{"compound": "CH3NC(CH3)NCH2 on Ru(10-15)", "method": "detailed balance with unit sticking on RPBE//rev-vdW-DF2", "remark": "the same calculation in rev-vdW-DF2 missed its lab check on binding energies", "log10 of the desorption rate constant in s⁻¹ (200 °C)": -5.3, "log10 of the desorption rate constant in s⁻¹ (300 °C)": -1.1, "log10 of the desorption rate constant in s⁻¹ (400 °C)": 1.8}
{"compound": "hydroxylated monoclinic HfO2(-111) surface (2.3 terminal OH/nm², 2.3 bridging OH/nm²)", "system": "Hf atom (in C12H27HfO3; bonded to 3 O, and to 2 O of the surface) of the adsorbed product of the step O-H* + Hf(OtBu)4 → O-Hf(OtBu)3* + tBuOH, adsorbed at an areal density of 0.76/nm²", "method": "r2SCAN+rVV10", "remark": "the product may have lower forms", "shortest bond length Hf-O [Å]": 1.96, "longest bond length Hf-O [Å]": 2.08, "shortest bond length Hf-O (to the surface) [Å]": 1.92, "longest bond length Hf-O (to the surface) [Å]": 2.16, "height above the adsorbate-free surface's top heavy atom [Å]": 0.9}
{"compound": "amorphous SiO2 with 4.1 OH groups/nm²", "system": "Hf atom (in C8H20HfN2; bonded to 2 N, and to 2 O of the surface) of the adsorbed product of the step O-H* + O-Hf(NEt2)3* → (O)2Hf(NEt2)2* + HNEt2 (earlier: Hf(NEt2)4 binds at O-H and loses NEt2 as HNEt2), adsorbed at an areal density of 0.69/nm²", "method": "r2SCAN ΔSCF on r2SCAN+rVV10 geometries", "remark": "its lab check passed, but had no case like this; one small patch, and a learned potential made the glass; the surface is metastable, as it has a lower form; its calibration, in a metal, may not carry over; the product may have lower forms; less sure for a transition metal in a compound", "core-level Hf 4f7/2 binding energy (from the vacuum level of the adsorbate-free surface, calibrated to one measured line) [eV]": 21.02}
{"compound": "reaction MoHCp(CO)3(g) + 10 N2O(g) → Mo(s) + 5 CO2(g) + 3 CO(g) + 3 H2(g) + 10 N2(g)", "method": "ωB97M-V with measured sublimation enthalpies", "remark": "this method missed its lab check", "reaction enthalpy at 298 K [eV]": -29.50}
{"compound": "am-InGaZnO4", "system": "O atom (bonded to 2 In, 1 Ga and 1 Zn at 1.86 to 2.20 Å), quenched sample no. 7, free of defects", "method": "LAK on r2SCAN geometries", "remark": "such values missed their lab check; a learned potential made the glass", "quadrupole coupling C_Q of ¹⁷O [MHz]": -2.79}
{"compound": "beta-N4Si3", "space_group": "P63/m, #176", "system": "magnesium-carbon pair (Mg_Si–C_Si), charge -1, C1 symmetry, local vibrational mode: the 2nd highest of 3 found about its light atoms", "method": "PBEsol at r2SCAN's lattice", "remark": "further local modes may be missing", "harmonic wavenumber [cm-1]": 1215}
{"compound": "Si", "system": "oxygen-boron pair (O_i–B_Si), charge -1, C1 but nearly Cs symmetry, local vibrational mode: the 2nd highest of 5", "method": "DFT (r2SCAN)", "harmonic wavenumber [cm-1]": 683, "harmonic wavenumber (64-site cell, one k-point) [cm-1]": 684, "harmonic wavenumber (¹⁰B in place of ¹¹B at the defect's B) [cm-1]": 708, "harmonic wavenumber (³⁰Si in place of ²⁸Si at a Si 1.62 Å from the defect's O) [cm-1]": 680}
{"compound": "hydroxylated monoclinic ZrO2 (-111) surface with a bridging OH density of 4.5 nm⁻²", "system": "reaction RuCpEt(CO)2 → Ru(C5H5)Et(CO)* + CO (RuCpEt(CO)2 = dicarbonyl(cyclopentadienyl)(ethyl)ruthenium), 1.33 nm² surface unit cell", "method": "r2SCAN+rVV10", "length of the new Ru-O bond in the product [Å]": 2.15}
{"compound": "2H-WSe2", "space_group": "P63/mmc", "system": "Cl on Se's site, 2H polytype, at the measured lattice, charge +1, atom: Se with 3 W at 2.53 Å and 1 Cl at 3.24 Å, 3.2 Å from the defect", "method": "HSE06 ΔSCF on r2SCAN geometries", "remark": "such values missed their lab check, which had only other elements", "core-level Se 3d binding-energy shift (relative to the perfect crystal) [eV]": 0.47}
{"compound": "HCHO on Rh(211)", "method": "rev-vdW-DF2", "remark": "this method missed its lab check", "adsorption energy (negative if bound) [eV]": -1.44, "formation energy (against CH4(g), H2O(g) and H2(g)) [eV]": 0.90}
{"compound": "gaseous WO2Br", "method": "PBE0-D3(BJ)", "dipole moment [D]": 2.51, "HOMO energy [eV]": -7.84, "theoretical HOMO-LUMO gap [eV]": 3.98, "zero-point energy [kJ/mol]": 17.5, "standard entropy at 298 K [J/(mol K)]": 339}
{"compound": "clean Cu(111)", "system": "etch step CCl4(g) → CCl3 (on 3 Cu) + Cl (on 3 Cu), where the CCl3 is held only through its Cl, with no bond from its C to the surface (CCl4 breaking its C-Cl bond), surface unit cell of 0.88 nm²", "method": "rev-vdW-DF2//r2SCAN+rVV10", "remark": "not checked against measurements", "activation barrier (from the adsorbed state) [eV]": 0.09, "transition-state energy (relative to the separated reactants) [eV]": -0.26, "overall barrier (largest rise from any state to a later one) [eV]": 0.09}
{"compound": "free-standing 2H-WS2 monolayer with an adsorbed Sb atom", "method": "dielectric-dependent range-separated hybrid r2SCAN", "remark": "a charge is only barely stable; such values missed their lab check", "transition level above valence band (0/-1) [eV]": 2.87, "transition level below conduction band (0/-1) [eV]": 0.05, "transition level relative to the vacuum level (0/-1) [eV]": -3.56}
{"compound": "Co(NO) adsorbed on the Al/Co-terminated CoAl(110) surface", "method": "r2SCAN+rVV10//rev-vdW-DF2", "remark": "the same calculation in rev-vdW-DF2 missed its lab check; the energy of spin polarization is rev-vdW-DF2's; the slab's lower magnetic state isn't used", "formation energy (against Co(s), NH3(g), H2O(g) and H2(g)) [eV]": 3.22}
{"compound": "the reaction SiCl* → Cl* + Si* on Ir(111)", "method": "rev-vdW-DF2", "remark": "this method missed its lab check", "activation barrier from the adsorbed reactant [eV]": 0.93}
{"compound": "As2Se3 in non-crystalline form", "system": "reaction As-As + H2O → As-OH + H-As of one molecule with one As-As bond, lowest value found among bonds of this type", "method": "rev-vdW-DF2 on r2SCAN+rVV10 geometries", "remark": "the same calculation in r2SCAN+rVV10 missed its lab check on reaction energies; a learned potential made the glass", "reaction energy (from the free gas and the empty glass, negative if favourable) [eV]": 0.38}